Calculations on B2 SiRu ((001)-plane biaxial strain: -1.6%) with AM05+SOC yield an atomic volume of 12.0 Å3/atom.
With PET-OMAD-S (machine-learned potential), we obtain for Ge3Si5 (C2/c) an atomic volume of 20.9 Å3/atom.
Calculations on Co2PtNi2 (R3m) ((0001)-plane biaxial strain: +2.4%) with PET-OMat-S (machine-learned potential) yield an atomic volume of 12.5 Å3/atom.
Calculations on Ta2Nb2CrN5 (C2/m) with GGA-PBEsol yield an atomic volume of 10.2 Å3/atom.
Calculations on TiCoSi4 (Amm2) with GGA-PBE yield an atomic volume of 13.2 Å3/atom.
Calculations on scandium orthoarsenate (ScAsO4) (I-4) with SevenNet-l3i5+D3(BJ) (machine-learned potential) yield an atomic volume of 22.4 Å3/atom.
With rigid-ion Morse (force field), we obtain for SnSiO4 (I41md) an atomic volume of 10.2 Å3/atom.
With PET-OMat-S (machine-learned potential), we obtain for CSi7 (R3m) an atomic volume of 17.8 Å3/atom.